Calculated properties

- BaZrNb2O8 (10-10) surface (P-3m1, no. 164), film thickness 5.1 Å: WC ionization energy 6.12 eV
- dilithium peroxide (11-20) surface (P-6m2, no. 187), film thickness 9.3 Å: DFT (PBEsol) ionization energy 3.80 eV